Calculated properties

We ran LAK on r²SCAN geometries on a Ga atom (bonded to 4 O; 3.77 Å from the defect) at interstitial H (charge +1; as a hydroxyl; nearest metals Ga at 2.5 Å, Ga at 2.5 Å, Ga at 2.7 Å, Ga at 3.3 Å and Ga at 3.5 Å) in amorphous oxide of In and Ga in the atomic ratio 1:2 (remark: such values missed their lab check; a learned potential made the glass) and found that its quadrupole coupling C_Q of ⁷¹Ga is -12.0 MHz. When the reaction BH3(g) → BH2* + H* (dissociative adsorption; BH2 goes to the As atom and H to the Si atom) at the two atoms of one dimer (bare Si and bare As) on clean Si(001)-(2×1) surface (periodic surface cell, 2.36 nm²) is calculated with RPBE//r²SCAN+rVV10 (remark: r2SCAN+rVV10 missed its lab check on barriers; a barrierless path may exist; a higher saddle may lie on the way; the adsorbed state is at another site; the saddle may be that of another motion), the activation barrier (from the adsorbed state) is 1.15 eV. When an isolated pair of neutral Se and Sn atoms (lowest electronic state found, the interaction energy over the bare nuclei's repulsion) is calculated with scalar-relativistic r²SCAN (remark: not checked against measurements), the screening function (2.2 Å apart) is -0.000404. We ran r²SCAN+rVV10 on the reaction Si-C + H2 → Si-H + H-C of one molecule with one Si-C bond in amorphous SiC:H with a hydrogen content of 42 at.% (simulation cell Si₄₀C₄₄H₆₀) (mean from a sample of 3 typical bonds) (remark: this method missed its lab check on reaction energies; the glass is a bond-switching model) and found that its reaction energy (from the free gas and the empty glass, negative if favourable) is 0.61 eV. When the hcp Ru(0001) / 4 atomic planes of hcp Re(0001) / hcp Ru(0001) junction (listed from the bottom up, strained by up to 1.3%, close-packed rows parallel) is calculated with PBEsol (remark: the same calculation in r2SCAN missed its lab check; an idealized interface), the work of adhesion (between the Re and the upper Ru) is 6.33 J/m². When selenium at a substitutional site adjacent to tin at a substitutional site in diamond cubic Si (charge 0, atom: Sn with 3 Si at 2.52 Å and 1 Se at 2.70 Å, part of the defect) is calculated with HSE06 ΔSCF on r²SCAN geometries (remark: such values missed their lab check, which had only other elements; one k-point can split like atoms by about 0.3 eV), the core-level Sn 3d binding-energy shift (relative to Sn on Si's site at charge 0) is 0.43 eV. We ran PBEsol on the perovskite modification of KNbO₃ (R3m, fully optimized at zero pressure, pseudocubic axes ordered a ≤ b ≤ c, single-domain fixed-cell response at 0 K) (remark: the same calculation in r2SCAN+rVV10 missed its lab check; the cell is polar, so this may be a frozen ferroelectric's response; one mode may be slightly unstable) and found that its lowest principal static permittivity is 30.9, its middle principal static permittivity is 52.5 and its highest principal static permittivity is 53.0. When Sc-doped polar orthorhombic ZrO₂ (Pca2₁) with Sc on 6.25% of cation sites and charge-compensating vacancies on 1.56% of O sites (ε = +1% (biaxial), (111) film, Zr₃₀Sc₂O₆₃ SQS supercell, uniform P reversal along the tetragonal-mediated path) is calculated with HSE06 on r²SCAN+rVV10 geometries (remark: not checked against measurements), the switching barrier is 29.6 meV per formula unit. We ran r²SCAN+rVV10 on (2,4-dimethylpentadienyl)(ethylcyclopentadienyl)ruthenium adsorbed on a full inhibitor layer of trimethoxy(propyl)silane (bound by Si(nPr)(OMe)3 → SiC5H13O2* + CH3O*; 1.7 per nm²) on clean TiN(100) (simulation cell cross-section 1.78 nm²) (remark: not checked against measurements; its electronic state is in doubt) and found that its molecular adsorption energy (negative if bound) is -0.65 eV. When columnar-ordered Sc-substituted wurtzite AlN (Sc on 33.3% of cation sites, filled columns parallel to the c axis) (no external stress, supercell composition Al₃₂Sc₁₆N₄₈) is calculated with LDA, the static permittivity perpendicular to c (at fixed strain) is 9.83 and the static permittivity along c (at fixed strain) is 13.23. We ran r²SCAN+rVV10 on the removal of one surface atom as AlF3(g) on rearranged form of amorphous Al2O3 with OH, after adsorbing 3.6 HF per nm² (1.11 nm² cell) (remark: not checked against measurements; a rebuilt layer, which a real surface needn't reach; an upper bound; one patch of a glass that a learned potential made) and found that its removal energy (at the easiest site found, with any ligands taken from the surface) is 5.91 eV. When the strontium vacancy in antiferrodistortive TiSrO₃ (charge -1, spin 1/2, about C1 symmetry, nucleus: Sr with 12 O at 2.63 to 2.88 Å, 2.78 Å from the atom with the most spin) is calculated with HSE06 (remark: this charge is never the stable one; some of the distortion may be the host's own; the isotropic part lacks core polarization), the principal ⁸⁷Sr hyperfine value (smallest in size) is 1.19 MHz, the principal ⁸⁷Sr hyperfine value (middle in size) is 1.25 MHz and the principal ⁸⁷Sr hyperfine value (largest in size) is 1.28 MHz. We ran r²SCAN on HSE06 geometries on an interstitial iron atom in hexagonal GaN (charge +2, spin 2, about Cs symmetry, nucleus: N with 4 Ga at 1.97 to 2.00 Å, 2.45 Å from the atom with the most spin, mean of 2 alike) (remark: in a test radical the isotropic part was over 25% off the all-electron value) and found that its isotropic ¹⁴N hyperfine coupling a is 4.83 MHz and its axial ¹⁴N hyperfine coupling b (A∥ = a + 2b) is 0.89 MHz. When the formation of SiH₃(OH) and GeCl(OH)₃ from HCl and Ge(OH)₃(OSiH₃) in aqueous solution (1 M undissociated species in pure water, implicit solvent only) is calculated with ωB97M-V/SMD//B3LYP-D4 (remark: checked against only a few measurements), the Gibbs energy of reaction at 25 °C is -26.1 kJ/mol and the electronic energy of reaction is -28.0 kJ/mol. We ran r²SCAN-D4//ωB97X-D3(BJ) on the gas-phase dissociative electron attachment e⁻ + Si2H4 → SiH2⁻ + SiH2 (parent molecule: disilene) (remark: not checked against measurements) and found that its thermochemical threshold energy at 0 K is 1.61 eV. We ran r2SCAN on a free-standing (101) nanofilm (thickness 1.12 nm) of Al₂Cu in I4/mcm (atomic layers: 18, termination: Al on Cu (both surfaces), as-cut outer layer spacing: 0.34 Å) (remark: partly reconstructed from the ideal cut) and found that its density of states at the Fermi level is 0.313 states/(eV atom). When a vacancy of O next to interstitial H in alpha-quartz SiO2 in P3221 (charge +1, C1 symmetry, local vibrational mode: the highest of 2 found about its light atoms, mainly a stretch of Si-H) is calculated with r2SCAN (remark: further local modes may be missing), the isotope shift of the harmonic wavenumber (D in place of the defect's H) is -648.4 cm-1, the harmonic H/D wavenumber ratio (D in place of the defect's H) is 1.390 and the isotope shift of the harmonic wavenumber (³⁰Si in place of ²⁸Si at a Si 1.47 Å from the defect's H) is -2.5 cm-1. We ran LAK on r²SCAN geometries on a Zn atom (bonded to 5 O at 1.99 to 2.47 Å) in amorphous In-Ga-Zn-O (In:Ga:Zn = 2:1:1) (non-defective cell, melt-quench realization 6) (remark: such values missed their lab check; a learned potential made the glass) and found that its quadrupole coupling C_Q of ⁶⁷Zn is -7.2 MHz. When Nb3Be2 in P4/mbm (r2SCAN structure) is calculated with HSE06, the ballistic conductance per area (across the (001) plane) is 0.860 ×10¹⁵ S/m², the ballistic conductance per area (across the (100) plane) is 0.706 ×10¹⁵ S/m², the ballistic conductance per area (across the (110) plane) is 0.646 ×10¹⁵ S/m², the ballistic conductance per area (across the (101) plane) is 0.844 ×10¹⁵ S/m² and the ballistic conductance per area (across the (111) plane) is 0.821 ×10¹⁵ S/m². We ran ωB97M-V/SMD//B3LYP-D4 with no outer waters on aqueous [Fe(H2NSO3)(H2O)5]²⁺ (octahedral, sextet, ligand bound by 1 sulfuryl O; ligand, in any protonation state: sulfamate) and found that its intrinsic atomic orbital charge on Fe is 1.99 e, its intrinsic atomic orbital charge on the H2NSO3 ligand is -0.64 e, its mean intrinsic atomic orbital charge per water ligand is 0.13 e, its intrinsic atomic orbital charge on the most positive H is 0.456 e and its spin population on Fe is 4.39. We ran transition-state theory on optB88-vdW//r²SCAN+rVV10 on tetrakis(dimethylamido)titanium adsorbed on amorphous HfO₂ surface bearing 6.7 OH groups per nm² (1.19 nm² periodic slab, gas held at 10 Pa) (remark: not checked against measurements; includes a rearrangement of the surface; one patch of a glass that a learned potential made) and found that its log10 of the equilibrium fractional coverage by the intact molecule, ignoring reactions (250 °C) is -3.1. We ran scalar-relativistic r²SCAN on the Na + Tl system (two neutral atoms in free space) (Tl → Na (at rest), vs. E_lab, classical scattering on the repulsive part of V(r), lowest state found) (remark: not checked against measurements) and found that its nuclear stopping cross section (at 989 eV) is 708 eV Å², its nuclear stopping cross section (at 2967 eV) is 1280 eV Å², its nuclear stopping cross section (at 9890 eV) is 2170 eV Å² and its nuclear stopping cross section (at 29670 eV) is 3230 eV Å². When Ta_Ti at the 180° domain wall parallel to (100) in the tetragonal phase of BaTiO₃ (pseudomorphic to SrTiO₃, q = +1, defect coordinates (0.5, 0.5, 0.5) referred to the non-polar parent structure, defect coverage of one per 65 Å² of wall, planar wall displacement) is calculated with HSE06 on r²SCAN+rVV10 geometries (remark: not checked against measurements; uncorrected for its images' field, which can attract the wall; may not be converged with the cell's length), the barrier for the wall to step through the defect (easier direction) is 0.280 eV, the barrier for the wall to step through the defect (harder direction) is 0.280 eV, the highest overall climb for the wall to pass the defect (easier direction) is 0.420 eV and the highest overall climb for the wall to pass the defect (harder direction) is 0.420 eV. When Sc–N bond scission in Sc(OH)₂(H₂O)-NHSc(OH)₂(H₂O), a molecular model of ScN, via acidic hydrolysis with H₃O⁺ in water (reactants plus 3 explicit H2O, etchant conc. 1 M, hydrolysis route) is calculated with PBE0-D3(BJ)/SMD//B3LYP-D4 (remark: this method missed its lab check; the metal has fewer neighbors than in many solids, so may react far more easily than its film; the metal may hold too few waters; ωB97M-V's barriers on metals are below measured ones; forms with a further bridge, which can be much lower, were left out), the Gibbs energy barrier at 25 °C (largest rise from the reactants or any minimum reached first) is 52.3 kJ/mol and the log10 of the Eyring rate per bond in s⁻¹ (25 °C, 1 mol/L of etchant) is 3.6. When gaseous AlH2(nBu) (name: butyldihydridoaluminium) is calculated with ωB97M-V without VV10//ωB97X-D3(BJ), the dipole moment is 1.68 D. We ran LAK + defect scattering theory on off-center H on Al's site in CuAl in C2/m (the 2d Al site, cell with β = 125°) (remark: not checked against measurements) and found that its residual resistivity in the dilute limit (averaged over directions) is 6.74 μΩ cm per at.%. We ran r²SCAN-D4//ωB97X-D3(BJ) on the exchange reaction TiBr₄(g) + SiH₂Cl₂(g) → TiBr₃Cl(g) + SiH₂BrCl(g) (remark: not checked against measurements) and found that its reaction enthalpy at 298 K is 5.6 kJ/mol. When an O atom (bonded to 3 Zn at 1.82 to 1.92 Å) in amorphous In-Ga-Zn-O (In:Ga:Zn = 2:2:1) (non-defective cell, melt-quench realization 8) is calculated with r2SCAN (remark: such values missed their lab check; a learned potential made the glass), the quadrupole coupling C_Q of ¹⁷O is 5.10 MHz and the field-gradient asymmetry η is 0.16. We ran optB88-vdW//PBE0-D3(BJ) on the gas-phase reaction cyclo[CH2CH2CH2CH2CH2CH2CH2CH2] → cyclo[CH2CH2CH2CH2CH2CH2CHCH] + H2 (remark: the same calculation in ωB97M-V missed its lab check on main-group barriers) and found that its activation enthalpy at 298 K (one step) is 439.8 kJ/mol. When the gas-phase bond fission of TaClBr₂ yielding TaClBr + Br is calculated with B2GP-PLYP-D3(BJ)//ωB97X-D3(BJ) (remark: not checked against measurements; a ground state's spin is unsure), the bond dissociation energy at 0 K is 4.13 eV. When an O atom (bonded to 2 In and 2 Zn; 3.42 Å from the defect) at interstitial H (charge -1; as H on metal; nearest metals Ga at 1.6 Å, Ga at 2.1 Å, Zn at 3.3 Å, In at 3.3 Å and Ga at 3.3 Å) in amorphous InGaZnO₄ is calculated with r2SCAN (remark: not checked against measurements; a learned potential made the glass; usually not the lowest form at this charge; without the cell's charged background, about 0.2 eV higher per unit of positive charge; with the core hole its sign may differ), the initial-state O 1s binding-energy shift (relative to its element's mean in the defect-free film) is -0.46 eV and the initial-state O 1s binding-energy shift (relative to the same atom without the defect) is 0.00 eV. When an O atom (bonded to 2 Si at 1.61 to 1.64 Å with an angle of 124°; 2.4 Å into the amorphous SiO2 from the SiO2/HfO2 interface nearest the channel's lower face) in a stack of HfO₂/SiO₂ on strained Si₀.₇₅Ge₀.₂₅(001) lattice-matched in plane to Si is calculated with PBEsol ΔSCF on HSE06 geometries (remark: atoms' shifts narrowly missed their lab check; one small model of the interface; the alloy is an ordered stand-in), the core-level O 1s binding-energy shift (relative to the mean line inside the amorphous SiO2 on the channel's upper face) is -0.23 eV, the initial-state part of the O 1s shift (relative to the mean line inside the amorphous SiO2 on the channel's upper face) is -0.26 eV and the final-state (screening) part of the O 1s shift (relative to the mean line inside the amorphous SiO2 on the channel's upper face) is 0.03 eV.